Task: estimate the transition-state theory with Eckart tunneling on ωB97M-V//ωB97X-D3(BJ) result for the gas-phase oxidative addition Rh(C2H4)2(acac) + CH3OH → RhH(C2H4)2(CH3O)(acac) (acac: acetylacetonate) (remark: this method missed its lab check on rates; may be far slower at low pressure).
Answer: log10 of the per-collision reaction probability at 100 °C in the high-pressure limit -27.6, log10 of the per-collision reaction probability at 200 °C in the high-pressure limit -23.0, log10 of the per-collision reaction probability at 300 °C in the high-pressure limit -19.9 and log10 of the per-collision reaction probability at 400 °C in the high-pressure limit -17.6

Task: estimate the transition-state theory with Eckart tunneling on ωB97M-V//ωB97X-D3(BJ) result for the gas-phase oxidative addition Cu(hfac) + SiH2Cl2 → Cu(SiH2Cl)(hfac)Cl (hfac: hexafluoroacetylacetonate) (remark: this method missed its lab check on rates; needs a change of spin, so may be far slower; may be far slower at low pressure; a path in another spin may be far faster).
Answer: log_10(reactive collisions/total collisions) at 100 °C for the triplet path in the high-P limit -32.1, log_10(reactive collisions/total collisions) at 200 °C for the triplet path in the high-P limit -26.3, log_10(reactive collisions/total collisions) at 300 °C for the triplet path in the high-P limit -22.6 and log_10(reactive collisions/total collisions) at 400 °C for the triplet path in the high-P limit -19.9

Task: estimate the transition-state theory with Eckart tunneling on ωB97M-V//ωB97X-D3(BJ) result for the gas-phase proton-transfer reaction TaClF4 + HCl → TaCl2F3 + HF (remark: this method missed its lab check on rates).
Answer: log10 of the per-collision reaction probability at 100 °C in the high-pressure limit -7.3, log10 of the per-collision reaction probability at 200 °C in the high-pressure limit -6.7, log10 of the per-collision reaction probability at 300 °C in the high-pressure limit -6.2 and log10 of the per-collision reaction probability at 400 °C in the high-pressure limit -5.9

Q: What does transition-state theory with Eckart tunneling on ωB97M-V//ωB97X-D3(BJ) give for the gas-phase proton-transfer reaction SiH(CH3)3 + CH3SH → SiH(CH3)2(SCH3) + CH4 (remark: this method missed its lab check on rates)?
A: The log10 of the per-collision reaction probability at 100 °C in the high-pressure limit is -35.5, the log10 of the per-collision reaction probability at 200 °C in the high-pressure limit is -29.1, the log10 of the per-collision reaction probability at 300 °C in the high-pressure limit is -24.9 and the log10 of the per-collision reaction probability at 400 °C in the high-pressure limit is -21.9.

Task: estimate the transition-state theory with Eckart tunneling on ωB97M-V//ωB97X-D3(BJ) result for the gas-phase proton-transfer reaction BHBr2 + H2 → BH2Br + HBr (remark: this method missed its lab check on rates).
Answer: log10 of the per-collision reaction probability at 100 °C in the high-pressure limit -19.8, log10 of the per-collision reaction probability at 200 °C in the high-pressure limit -16.3, log10 of the per-collision reaction probability at 300 °C in the high-pressure limit -14.0 and log10 of the per-collision reaction probability at 400 °C in the high-pressure limit -12.4

Q: What does transition-state theory with Eckart tunneling on ωB97M-V//ωB97X-D3(BJ) give for the gas-phase reaction of Pt(CH3)2(CO) with N2H4 giving the oxidative-addition product Pt(CH3)2(NH2)2(CO) (remark: this method missed its lab check on rates; spin-contaminated; may be far slower at low pressure)?
A: The log10 of the per-collision reaction probability at 100 °C in the high-pressure limit is -25.6, the log10 of the per-collision reaction probability at 200 °C in the high-pressure limit is -21.4, the log10 of the per-collision reaction probability at 300 °C in the high-pressure limit is -18.5 and the log10 of the per-collision reaction probability at 400 °C in the high-pressure limit is -16.5.

Task: estimate the transition-state theory with Eckart tunneling on ωB97M-V//ωB97X-D3(BJ) (ωB97X-V for some structures) result for the gas-phase reaction MoO2Br2 + Si(NH2)4 → MoO2(NH2)Br + SiBr(NH2)3 (second reactant: a molecular model of an amino group; surface modeled: silicon nitride) (remark: not checked against measurements; the pair has a much lower bound form, so the molecule may stay on the site instead; another of the model's groups binds in the highest saddle, which may lie too low; a lower saddle may exist; overstated, as the saddle lies below the reactants).
Answer: log10 of the per-collision reaction probability at 100 °C in the high-pressure limit -6.1, log10 of the per-collision reaction probability at 200 °C in the high-pressure limit -6.4, log10 of the per-collision reaction probability at 300 °C in the high-pressure limit -6.5 and log10 of the per-collision reaction probability at 400 °C in the high-pressure limit -6.6

Task: estimate the transition-state theory with Eckart tunneling on ωB97M-V//ωB97X-D3(BJ) result for the gas-phase abstraction reaction between Cu(Me-amd) and hydrogen atoms producing Cu(CH3NC(CH2)NCH3) plus H2 (Me-amd: N,N'-dimethylacetamidinate) (remark: not checked against measurements).
Answer: log10 of the per-collision reaction probability at 100 °C in the high-pressure limit -6.6, log10 of the per-collision reaction probability at 200 °C in the high-pressure limit -5.8, log10 of the per-collision reaction probability at 300 °C in the high-pressure limit -5.3 and log10 of the per-collision reaction probability at 400 °C in the high-pressure limit -4.8

Q: What does transition-state theory with Eckart tunneling on ωB97M-V//ωB97X-D3(BJ) give for the metathesis reaction ReF6 + Zn(C2H5)2 → Re(C2H5)F5 + Zn(C2H5)F in the gas phase (remark: not checked against measurements; strong spin-orbit coupling is left out)?
A: The log10 of the per-collision reaction probability at 100 °C in the high-pressure limit is -11.9, the log10 of the per-collision reaction probability at 200 °C in the high-pressure limit is -10.7, the log10 of the per-collision reaction probability at 300 °C in the high-pressure limit is -9.9 and the log10 of the per-collision reaction probability at 400 °C in the high-pressure limit is -9.3.

Q: What does transition-state theory with Eckart tunneling on ωB97M-V//ωB97X-D3(BJ) give for the gas-phase reaction of Rh(CH2CHCH2)(CO)2 with HF giving the oxidative-addition product RhH(CH2CHCH2)F(CO)2 (remark: this method missed its lab check on rates; may be far slower at low pressure)?
A: The log10 of the per-collision reaction probability at 100 °C in the high-pressure limit is -25.2, the log10 of the per-collision reaction probability at 200 °C in the high-pressure limit is -20.7, the log10 of the per-collision reaction probability at 300 °C in the high-pressure limit is -17.7 and the log10 of the per-collision reaction probability at 400 °C in the high-pressure limit is -15.6.

Q: What does transition-state theory with Eckart tunneling on ωB97M-V//ωB97X-D3(BJ) give for the gas-phase proton-transfer reaction BBr3 + CH3CH(CH3)OH → BBr2OCH(CH3)2 + HBr (remark: this method missed its lab check on rates)?
A: The log10 of the per-collision reaction probability at 100 °C in the high-pressure limit is -5.9, the log10 of the per-collision reaction probability at 200 °C in the high-pressure limit is -5.9, the log10 of the per-collision reaction probability at 300 °C in the high-pressure limit is -5.9 and the log10 of the per-collision reaction probability at 400 °C in the high-pressure limit is -5.9.

Task: estimate the transition-state theory with Eckart tunneling on ωB97M-V//ωB97X-D3(BJ) result for the gas-phase proton-transfer reaction Nb(CH3)3Cl2 + HCOOH → Nb(HCOO)(CH3)3Cl + HCl (remark: this method missed its lab check on rates).
Answer: log10 of the per-collision reaction probability at 100 °C in the high-pressure limit -6.7, log10 of the per-collision reaction probability at 200 °C in the high-pressure limit -6.5, log10 of the per-collision reaction probability at 300 °C in the high-pressure limit -6.3 and log10 of the per-collision reaction probability at 400 °C in the high-pressure limit -6.1

Q: What does transition-state theory with Eckart tunneling on ωB97M-V//ωB97X-D3(BJ) give for the gas-phase proton-transfer reaction WCl5 + H2O2 → W(OOH)Cl4 + HCl (remark: this method missed its lab check on rates; strong spin-orbit coupling is left out)?
A: The log10 of the per-collision reaction probability at 100 °C in the high-pressure limit is -6.7, the log10 of the per-collision reaction probability at 200 °C in the high-pressure limit is -6.3, the log10 of the per-collision reaction probability at 300 °C in the high-pressure limit is -6.0 and the log10 of the per-collision reaction probability at 400 °C in the high-pressure limit is -5.8.

Task: estimate the transition-state theory with Eckart tunneling on ωB97M-V//ωB97X-D3(BJ) result for the protolysis of Ru(Et)Cp(CO)2 with HBr in the gas phase, yielding Ru(C2H5)Br(CO)2 + CpH (remark: this method missed its lab check on rates).
Answer: log10 of the per-collision reaction probability at 100 °C in the high-pressure limit -21.6, log10 of the per-collision reaction probability at 200 °C in the high-pressure limit -18.0, log10 of the per-collision reaction probability at 300 °C in the high-pressure limit -15.6 and log10 of the per-collision reaction probability at 400 °C in the high-pressure limit -13.9

Q: What does transition-state theory with Eckart tunneling on ωB97M-V//ωB97X-D3(BJ) give for the gas-phase protolysis Si(CH3)3(NH2) + NH3 → Si(CH3)2(NH2)2 + CH4 (remark: this method missed its lab check on rates)?
A: The log10 of the per-collision reaction probability at 100 °C in the high-pressure limit is -31.9, the log10 of the per-collision reaction probability at 200 °C in the high-pressure limit is -26.3, the log10 of the per-collision reaction probability at 300 °C in the high-pressure limit is -22.5 and the log10 of the per-collision reaction probability at 400 °C in the high-pressure limit is -19.9.

Q: What does transition-state theory with Eckart tunneling on ωB97M-V//ωB97X-D3(BJ) give for the gas-phase oxidative addition Ru(CO)4 + HF → RuHF(CO)4 (remark: this method missed its lab check on rates; may be far slower at low pressure)?
A: The log10 of the per-collision reaction probability at 100 °C in the high-pressure limit is -11.6, the log10 of the per-collision reaction probability at 200 °C in the high-pressure limit is -10.1, the log10 of the per-collision reaction probability at 300 °C in the high-pressure limit is -9.0 and the log10 of the per-collision reaction probability at 400 °C in the high-pressure limit is -8.2.

Task: estimate the transition-state theory with Eckart tunneling on ωB97M-V//ωB97X-D3(BJ) result for the gas-phase protolysis MoCl2I3 + HI → MoClI4 + HCl (remark: this method missed its lab check on rates).
Answer: log10 of the per-collision reaction probability at 100 °C in the high-pressure limit -11.5, log10 of the per-collision reaction probability at 200 °C in the high-pressure limit -10.1, log10 of the per-collision reaction probability at 300 °C in the high-pressure limit -9.2 and log10 of the per-collision reaction probability at 400 °C in the high-pressure limit -8.5

Q: What does transition-state theory with Eckart tunneling on ωB97M-V//ωB97X-D3(BJ) give for the gas-phase ligand exchange NbH3Cp2 + Al(CH3)3 → NbH3(CH3)Cp + Al(CH3)2Cp (remark: not checked against measurements; one step's saddle wasn't found in DFT)?
A: The log10 of the per-collision reaction probability at 100 °C in the high-pressure limit is -28.0, the log10 of the per-collision reaction probability at 200 °C in the high-pressure limit is -23.1, the log10 of the per-collision reaction probability at 300 °C in the high-pressure limit is -20.1 and the log10 of the per-collision reaction probability at 400 °C in the high-pressure limit is -17.9.

Task: estimate the transition-state theory with Eckart tunneling on ωB97M-V//ωB97X-D3(BJ) result for the homogeneous gas reaction Ga(C2H5)3 + CH3 → Ga(CH3CH)(C2H5)2 + CH4 (abstraction route).
Answer: log10 of the per-collision reaction probability at 100 °C in the high-pressure limit -8.2, log10 of the per-collision reaction probability at 200 °C in the high-pressure limit -7.3, log10 of the per-collision reaction probability at 300 °C in the high-pressure limit -6.7 and log10 of the per-collision reaction probability at 400 °C in the high-pressure limit -6.2

Q: What does transition-state theory with Eckart tunneling on ωB97M-V//ωB97X-D3(BJ) give for the gas-phase silylation Co(acac)2 + SiHCl3 → Co(SiCl3)(acac) + Hacac (Hacac: acetylacetone (enol), acac: acetylacetonate) (remark: not checked against measurements)?
A: The log10 of the per-collision reaction probability at 100 °C in the high-pressure limit is -24.2, the log10 of the per-collision reaction probability at 200 °C in the high-pressure limit is -20.3, the log10 of the per-collision reaction probability at 300 °C in the high-pressure limit is -17.7 and the log10 of the per-collision reaction probability at 400 °C in the high-pressure limit is -15.8.

Task: estimate the transition-state theory with Eckart tunneling on ωB97M-V//ωB97X-D3(BJ) result for the metathesis reaction Ga(CH3)3 + SiF4 → Ga(CH3)2F + SiF3CH3 in the gas phase (remark: not checked against measurements).
Answer: log10 of the per-collision reaction probability at 100 °C in the high-pressure limit -15.1, log10 of the per-collision reaction probability at 200 °C in the high-pressure limit -13.0, log10 of the per-collision reaction probability at 300 °C in the high-pressure limit -11.6 and log10 of the per-collision reaction probability at 400 °C in the high-pressure limit -10.6

Task: estimate the transition-state theory with Eckart tunneling on ωB97M-V//ωB97X-D3(BJ) result for the metathesis reaction IrCl3 + SiH2I2 → IrCl2I + SiH2ClI in the gas phase (remark: not checked against measurements; overstated, as the saddle lies below the reactants; strong spin-orbit coupling is left out).
Answer: log10 of the per-collision reaction probability at 100 °C in the high-pressure limit -0.1, log10 of the per-collision reaction probability at 200 °C in the high-pressure limit -1.0, log10 of the per-collision reaction probability at 300 °C in the high-pressure limit -1.9 and log10 of the per-collision reaction probability at 400 °C in the high-pressure limit -2.5

Task: estimate the transition-state theory with Eckart tunneling on ωB97M-V//ωB97X-D3(BJ) (ωB97X-V for some structures) result for the gas-phase abstraction step Ni(TMEDA)Cl2 + OH → Ni(CH3N(CH2)CH2CH2N(CH3)CH3)Cl2 + H2O (tmeda: tetramethylethylenediamine) (remark: not checked against measurements; spin-contaminated).
Answer: log10 of the per-collision reaction probability at 100 °C in the high-pressure limit -10.4, log10 of the per-collision reaction probability at 200 °C in the high-pressure limit -9.4, log10 of the per-collision reaction probability at 300 °C in the high-pressure limit -8.7 and log10 of the per-collision reaction probability at 400 °C in the high-pressure limit -8.2

Task: estimate the transition-state theory with Eckart tunneling on ωB97M-V//ωB97X-D3(BJ) result for gas-phase silyl group transfer between SiF4 and Si2Cl6 producing SiCl3SiF3 and SiCl3F (remark: not checked against measurements).
Answer: log10 of the per-collision reaction probability at 100 °C in the high-pressure limit -46.0, log10 of the per-collision reaction probability at 200 °C in the high-pressure limit -37.4, log10 of the per-collision reaction probability at 300 °C in the high-pressure limit -31.7 and log10 of the per-collision reaction probability at 400 °C in the high-pressure limit -27.7